DFT results

DFT-LDA gives a neutral missing Sn atom (v$_{\mathrm{Sn}}$) in Ag$_5$InSn [P4/mmm] (supercell size: 28 atoms) (remark: doubtful) an electronic density of states near the Fermi level (within about 0.4 eV) of 0.359 states/eV per atom.
r²SCAN+D3(BJ)-ATM predicts that the SrAg$_2$Te$_2$ (001) surface [C2/c] (13.5 Å slab) has a computed band gap of 1.3 eV.
DFT (r2SCAN) gives Y on the Zr site (Y$_{\mathrm{Zr}}$) in Rb$_2$ZrCl$_4$Br$_2$ [C2/m] (on 1 of 4 sublattice sites) a maximum site-projected spin moment of 0.137 μB.
DFT (PBEsol) gives In6Al2Sb3P3As2 [Cm] a volume of 28 Å³/atom.
HISS predicts that the La$_5$In$_3$ (100) surface [I4/mcm] (12.7 Å slab) has a workfunction of 3.3 eV.
DFT (r2SCAN) predicts that ZnInF$_5$ [C2/c] has a lattice parameter a of 8.705 Å, a lattice constant b of 6.498 Å and a c of 7.307 Å.
PET-OMAD-S+D3(BJ) (machine-learned potential) gives Ga$_2$AlB$_2$P$_5$ [Cm] a minimum optical phonon frequency ω$_{min}$ at the Γ point (imaginary modes negative) of 88.95 cm^-1.
MACE-MPA-0 (machine-learned potential) gives the CaRhSiN (100) surface [P4/nmm] (5.8 Å slab) a surface energy γ of 1.3 J m-2.
MS0 predicts that an isolated sheet of LaTe$_2$S [Cmcm] (2-layer slab) has an electronic density of states near the Fermi level (within about 0.2 eV) of 0.161 states/eV per atom.
AM05 gives Pb on the Sr site (Pb$_{\mathrm{Sr}}$) (site 2 of 2) in Sr$_5$Cu$_2$O$_8$ [I4/mmm] (on 1 of 15 sublattice sites) (remark: doubtful: it includes the strain energy of another functional's geometry) a substitution energy E$_{sub}$ of 4.1 eV.
PET-OMat-S (machine-learned potential) gives the Mg$_2$Rh$_2$Zn (100) surface [P4/mbm] (12.9 Å slab) a surface energy γ of 1.6 J m-2.
EAM (force field) gives Ta$_4$Au [Fmmm] (remark: doubtful: it relaxed to a cell whose proportions differ from the given one's by over 8%) a Hill-averaged shear modulus G$_H$ of 50.59 GPa, a Hill-averaged Young's modulus of 137.9 GPa, a Poisson's ratio (Voigt–Reuss–Hill average) of 0.363, a speed of sound (longitudinal, polycrystalline) of 3.744 km/s, a transverse acoustic velocity v$_T$ in polycrystalline form of 1.735 km/s and a θ$_D$^el of 221.2 K.
DFT (PBEsol) predicts that the (010) surface of Cu2TeSe3 [Cc] (5.7 Å film) (remark: doubtful: the gap is so narrow that the bands may be crossed or inverted) has a computed minimum direct band gap of 0.367 eV.
WC gives a film, in (110) orientation, of Pd$_2$InAl (with a thickness of about 9 Å) a workfunction of 4.7 eV.
DFT (r2SCAN) gives S on the F site (S$_{\mathrm{F}}$) (4-fold site) in CsPb$_2$F$_5$ [I4/mmm] (on 1 of 20 sublattice sites) a c of 14.32 Å, an average nearest-neighbor distance at the 2-coordinate dopant site of 2.629 Å and an atomic volume change ΔΩ/Ω$_0$ of 4.337 %.
DFT (PBEsol) gives F substituting for O (site 4 of 5) in Y4HfZrO10 [P-1] (1 in 20) (remark: doubtful: the moment doesn't fit the electron count, so bands are partly filled on this k-mesh) a cell spin magnetic moment of 0.749 μB and a maximum site-projected spin moment of 0.133 μB.